Calculated properties

optB86b-vdW on r²SCAN geometries run on cubic NbC (#225), Sb diffusing by the vacancy mechanism, substitutional on the C site, paired with V_C (remark: not checked against measurements; activation energies built on it missed their lab check) finished: migration energy for three-dimensional diffusion = 3.17 eV, highest saddle-point energy for solute jumps, relative to the most stable solute–vacancy pair = 2.93 eV
HSE run on theta-Al2O3 (#12), Ga-Si pair (Ga_Al–Si_Al), lowest formation energy configuration for each q (remark: not checked against measurements) finished: V_rel (q = -1, E_F = VBM) = 6.6 Å3, relaxation volume in charge state -1 with the Fermi level at the conduction band minimum = -0.7 Å3, strain derivative of the defect formation energy, dE_f/dε, for biaxial tension in the (001) plane, q = -1, E_F at the VBM = -65 meV/%, slope of defect formation energy vs. tensile strain, uniaxial stress along [100], charge -1, Fermi level at the valence band edge = -88 meV/%
DD-r²SCAN run on C-type Y2O3, N-Si pair (N_O–Si_Y), lowest formation energy configuration for each q (remark: the supercell may bias an open shell's anisotropy; not checked against measurements) finished: lowest principal value of the force dipole tensor at defect charge q = +1, Fermi level at the top of the valence band (positive when it dilates the crystal) = -13.5 eV, intermediate principal value of the elastic dipole tensor (positive = expansive) for charge state +1, Fermi level at the VBM = -10.6 eV, largest elastic dipole eigenvalue at charge +1, Fermi energy at the valence-band maximum (positive if the lattice expands) = -7.8 eV
HSE run on A-La2O3, Sb substituting for La (Sb_La), charge +1, spin 1/2, about C3v symmetry, nucleus: La with 7 O at 2.40 to 2.75 Å, 5.65 Å from the atom with the most spin, mean of 3 alike (remark: this charge is never the stable one; the isotropic part lacks core polarization) finished: ¹³⁹La A-tensor principal component (smallest in magnitude) = 7.98 MHz, lanthanum-139 principal hyperfine constant A_2 (second largest in magnitude) = 8.05 MHz, ¹³⁹La A-tensor principal component (largest in magnitude) = 12.3 MHz
HSE run on w-AlN, Hf-vacancy pair (Hf_Al–Va_Al), charge +1, spin 3/2, about Cs symmetry, nucleus: N with 2 Al at 1.84 Å and 1 Hf at 1.96 Å, 3.27 Å from the atom with the most spin (remark: the ground state is unsure) finished: principal component of A(¹⁴N) with the smallest absolute value = 3.43 MHz, ¹⁴N principal hyperfine coupling constant (middle by magnitude) = 3.44 MHz, ¹⁴N hyperfine A-tensor eigenvalue with the largest absolute value = 10.4 MHz, core contribution to A_iso(¹⁴N) = -2.49 MHz
binary-encounter-Bethe (BEB) theory on G0W0 levels//ωB97X-D3(BJ) run on gaseous GaH(OtBu), name: (tert-butoxo)hydridogallium (remark: not checked against measurements) finished: σ_ion (total, electron impact, 8 eV) = 0.0121 Å², σ_ion (total, electron impact, 10 eV) = 0.255 Å², σ_ion (total, electron impact, 12 eV) = 0.781 Å², σ_ion (total, electron impact, 15 eV) = 2.43 Å², σ_ion (total, electron impact, 20 eV) = 6.23 Å², σ_ion (total, electron impact, 30 eV) = 11.6 Å²
r²SCAN run on amorphous Ga-Zn oxide (Ga:Zn = 2:1), O atom (bonded to 2 Ga and 1 Zn; 3.08 Å from the defect) at an O vacancy (charge +2; the missing O was bonded to 2 Ga and 1 Zn; nearest metals Ga at 2.3 Å, Ga at 2.5 Å, Ga at 2.6 Å, Zn at 3.1 Å and Ga at 3.4 Å) (remark: such values missed their lab check; a learned potential made the glass) finished: oxygen-17 quadrupolar coupling C_Q = -6.03 MHz, quadrupole asymmetry parameter η = 0.70
PBEsol ΔSCF on HSE06 geometries run on non-crystalline Al2O3 layer over a non-crystalline InGa3Zn2O8 underlayer, O atom (bonded to 2 Ga at 1.79 to 1.93 Å and 1 In at 2.15 Å; 4.6 Å from the defect's centre; 4.6 Å into the amorphous InGa3Zn2O8 from the interface) at an O vacancy (charge 0; 6.5 Å into the amorphous InGa3Zn2O8 from the interface) in a stack (remark: atoms' shifts narrowly missed their lab check; one small model of the interface) finished: O 1s ΔBE, final-state part (with defect minus without, same atom) = 0.13 eV
r²SCAN ΔSCF on r²SCAN+rVV10 geometries run on pristine TiN (100) facet, Si atom (bonded to 3 O and C, and to N of the surface) of intact adsorbed Si(nPr)(OMe)3, adsorbate coverage of 0.56 per nm² (remark: not checked against measurements) finished: initial-state part of the Si 2p3/2 shift (relative to Si bonded to 3 O and C in gaseous Si(nPr)(OMe)3, after adding the adsorbate-free surface's work function) = 0.67 eV
HSEsol run on cubic ZnTe (#216), vacant Zn site (Va_Zn), lowest formation energy configuration for each q (remark: not checked against measurements) finished: V_rel (q = -2, E_F = VBM) = -19.4 Å3, relaxation volume in charge state -2 with the Fermi level at the conduction band minimum = -51.8 Å3, strain derivative of the defect formation energy, dE_f/dε, for biaxial tension in the (001) plane, q = -2, E_F at the VBM = 57 meV/%, slope of defect formation energy vs. tensile strain, uniaxial stress along [110], charge -2, Fermi level at the valence band edge = 28 meV/%
PBEsol on r²SCAN+rVV10 geometries run on isolated slab of 6 cation layers cleaved from bulk Fm-3m fluorite CeO2 parallel to (111), surface cell: 1 × 2, adsorbates: none (remark: not checked against measurements) finished: specific surface energy (mean of both faces) = 0.83 J/m^2, ΔE relative to bulk Fm-3m fluorite = 219.2 meV per cation, vacuum-level difference ΔE_vac between the two sides (absolute value) = 0.00 eV
RPBE//r²SCAN+rVV10 run on initially bare cubic TaN(100), after adsorbing 7.8 O per nm², removal of one surface atom as TaO2(g), 0.77 nm² cell (remark: not checked against measurements; a rebuilt layer, which a real surface needn't reach; an upper bound; r2SCAN+rVV10's magnetism here may be an artefact; the starting surface has a lower form) finished: removal energy at the easiest site found, with any ligands taken from the surface = 6.42 eV
r²SCAN on HSE06 geometries run on ordered Hf0.5Zr0.5O2 (#7), Al-C pair (Al_Zr–C_O), polar orthorhombic phase, Hf and Zr in alternate (001) planes, charge 0, spin 1/2, on the O site with 1 Hf and 2 Zr at a mean 2.11 Å, about C1 symmetry, nucleus: Zr with 7 O at 2.11 to 2.29 Å, 3.09 Å from the atom with the most spin (remark: the isotropic part is numerically unsure by about 3 MHz; the isotropic part lacks core polarization; in a test radical the isotropic part was over 25% off the all-electron value) finished: isotropic ⁹¹Zr HFCC = -10.4 MHz
HSE06 on r²SCAN geometries run on amorphous indium zinc oxide with an atomic In:Zn ratio of 2:1, O atom (bonded to 3 In and 1 Zn; 3.59 Å from the defect) at an O vacancy holding two H (charge +2; as one H on metal and a hydroxyl; the missing O was bonded to 4 In; nearest metals In at 2.1 Å, In at 2.3 Å, In at 2.3 Å, In at 2.7 Å and Zn at 3.7 Å) (remark: such values missed their lab check; a learned potential made the glass) finished: oxygen-17 quadrupolar coupling C_Q = 1.11 MHz
r²SCAN ΔSCF on r²SCAN+rVV10 geometries run on α-cristobalite SiO2(101) with 4.9 single silanols per nm², C atom (in C3H9O4Si; bonded to 3 H and Si) of the adsorbed product of the step O-SiMe2(OMe)* + O3 → O-SiMe(OMe)(OOOMe)* (earlier: SiMe2(OMe)2 binds at O-H and loses OMe as MeOH), coverage 0.61 per nm² (remark: its lab check passed, but had no case like this; the product may have lower forms) finished: C 1s BE (vs. E_vac of the adsorbate-free surface, one-point calibration to experiment) = 290.30 eV
ωB97X-D3(BJ) run on gaseous Nb(iPr)Cl4⁻, doublet, anion of: tetrachloro(isopropyl)niobium finished: net Hirshfeld charge on the Nb atom = 0.58 e, Hirshfeld (stockholder) charge of the propan-2-yl group = -0.27 e, lowest net atomic charge on Cl from Hirshfeld population analysis = -0.37 e, most positive Hirshfeld charge on a single Cl atom = -0.30 e, Hirshfeld spin density on Nb = 0.82, Hirshfeld spin population on the isopropyl ligand = 0.02
harmonic transition-state theory on RPBE//rev-vdW-DF2 run on loss of one H atom from adsorbed CH3CH2I to the Rh(111) surface, leaving CH3CHI* and H*, at a CH2CHCH2 precoverage of 3.0 per nm², lateral cell area: 1.01 nm² (remark: the barrier may be too high, as the path starts above the reactants' lowest state; the reactant is unbound in this method, so this means little) finished: lg(k_fwd/s⁻¹) at 200 °C = -2.1, lg(k_fwd/s⁻¹) at 300 °C = 0.4, lg(k_fwd/s⁻¹) at 400 °C = 2.1
G0W0@ωB97X-D3(BJ)//ωB97X-D3(BJ) run on gaseous Cu(NH2)(acac), name: (acetylacetonato)(amido)copper (remark: not checked against measurements) finished: binding energy of occupied level 25 counted down from the HOMO, degenerate levels counted once = 14.2 eV, binding energy of occupied level 26 counted down from the HOMO, degenerate levels counted once = 14.2 eV, binding energy of occupied level 27 counted down from the HOMO, degenerate levels counted once = 14.3 eV, binding energy of occupied level 28 counted down from the HOMO, degenerate levels counted once = 14.6 eV, binding energy of occupied level 29 counted down from the HOMO, degenerate levels counted once = 15.0 eV, binding energy of occupied level 30 counted down from the HOMO, degenerate levels counted once = 15.3 eV
r²SCAN run on amorphous gallium zinc oxide with an atomic Ga:Zn ratio of 1:5, Ga atom (bonded to 4 O; 3.80 Å from the defect) at an O vacancy (charge 0; the missing O was bonded to 1 Ga and 2 Zn; nearest metals Zn at 1.6 Å, Zn at 1.6 Å, Ga at 1.6 Å, Zn at 3.2 Å and Zn at 3.4 Å) (remark: such values missed their lab check; a learned potential made the glass) finished: C_Q (e²qQ/h) of ⁷¹Ga = 10.1 MHz, quadrupole asymmetry parameter η = 0.39
RPBE-D3(0) on r²SCAN+rVV10 geometries run on one H atom on free-standing monolayer h-BN with a six-atom hole (one ring) whose 6 rim atoms each carry one H, at the top of the permeation barrier (remark: a lower path may be missing; changing places with one of the sheet's atoms may be far easier; changing places with one of the sheet's atoms is probably far easier) finished: total magnetic moment μ_tot (spin contribution) = 1 μ_B
r²SCAN with semicore states run on amorphous indium zinc oxide with an atomic In:Zn ratio of 1:5, Zn atom (bonded to 3 O at 1.89 to 1.93 Å), melt-quench model no. 6, without defects (remark: such values missed their lab check; a learned potential made the glass) finished: ⁶⁷Zn quadrupole coupling constant (C_Q) = 52.8 MHz
rev-vdW-DF2 run on reaction Ru(acac)2(CO)2* → Ru(acac)(CO)2* + acac* on Al/Ru-terminated RuAl(110), acac: acetylacetonate (remark: this method missed its lab check; DFT didn't follow the whole path) finished: energy barrier for the surface reaction from the adsorbed initial state = 0.67 eV, TS energy vs. gas-phase reactant = -2.43 eV
r²SCAN+rVV10//rev-vdW-DF2 run on adsorbed Cl atom on the mixed Al–Co termination of CoAl(110) in the presence of preadsorbed H (6.6 atoms nm⁻²), lateral cell area: 0.91 nm² (remark: the same calculation in rev-vdW-DF2 missed its lab check on clean surfaces; the slab's lower magnetic state isn't used) finished: adsorption energy, with more negative values meaning stronger binding = -3.82 eV, change in E_ads with respect to the pristine surface (positive = less strongly bound) = 0.17 eV
r²SCAN run on hexagonal HfB2 (#191), Cr diffusing by the vacancy mechanism, substitutional on the Hf site, paired with V_Hf (remark: not checked against measurements; may not be converged with the cell's size) finished: solute–vacancy binding enthalpy at 0 K (positive when the pair is bound) = 0.12 eV